Calculated properties

| formula | case | theory | remark | ²H quadrupolar coupling constant (C_Q) [MHz] | electric field gradient asymmetry parameter |
|---|---|---|---|---|---|
| amorphous In-Ga mixed oxide with a molar In-to-Ga ratio of 1:2 | H atom (of a hydroxyl; nearest O at 0.975 and 2.26 Å; its O has Ga at 1.88 Å (which has 4 O), In at 2.21 Å (5 O)) at interstitial H (charge -1; as a hydroxyl; nearest metals Ga at 2.4 Å, Ga at 2.5 Å, Ga at 2.8 Å, In at 2.9 Å and In at 3.2 Å) | LAK on r²SCAN geometries | such values missed their lab check, which had only other elements; a learned potential made the glass; metals trap two of the electrons, and in HSE06 such forms are almost never as stable as charge +1; includes a lasting rearrangement of the glass | 0.266 | 0.08 |